Simulation summary

Task: estimate the r²SCAN-D4//ωB97X-D3(BJ) result for the gas-phase ion-pair formation e⁻ + Zr(OMe)2 → Zr(OMe)⁺ + OCH3⁻ + e⁻ (remark: not checked against measurements; a ground state's spin is unsure).
Answer: reaction threshold energy from thermochemistry at 0 K 9.24 eV

Task: estimate the r²SCAN-D4//ωB97X-D3(BJ) result for the ionizing electron–GaH(OH2) collision in the gas phase that yields the GaH cation, a neutral H2O fragment and 2 free electrons (remark: not checked against measurements).
Answer: reaction threshold energy from thermochemistry at 0 K 8.65 eV